Calculated properties

When AlB2-type yttrium diboride (space group P6/mmm, no. 191) is calculated with DFT-PBEsol, the ΔEf is -0.6 eV per atom. We ran PET-MAD-S 1.6+D3(BJ) (machine-learned potential) on NaLiCdSnTe₄ (space group I-4, no. 82) and found that its volume is 35 Å3/atom. We ran DFT (LDA) on Mg₄TeSe₃ (space group P-43m, no. 215) and found that its ΔEf is -1.1 eV per atom. We ran DFT-HSE06 on KNa₂Au₃P₂ (space group R-3m, no. 166) (shear strain of +1.5% between the [1-100] and [0001] directions) and found that its mean nearest-neighbour distance is 2.670 Å, its distance from potassium to the closest atom in its first coordination shell is 3.545 Å and its longest K bond length in the first coordination shell is 3.733 Å. We ran DFT-r2SCAN on LaY₂O₄I (space group P4/mmm, no. 123) (remark: doubtful) and found that its harmonic average of the effective mass of holes over crystal directions is 1.544 mₑ. When W₂SeSO₈ (space group Cm, no. 8) is calculated with DFT-HSE06, the calculated energy gap is 0.9 eV. When Sr₂Au₂NiO₂Se₂ (space group I4/mmm, no. 139) (lattice fixed to that of Sr₂Ag₂NiO₂Se₂) is calculated with DFT-PBEsol, the min. optical phonon freq. at Γ (imag. as negative) is -54.95 cm^-1. We ran vdW-DF on NiAu₂CuSn₂ (space group Immm, no. 71) and found that its volume is 19 Å3/atom.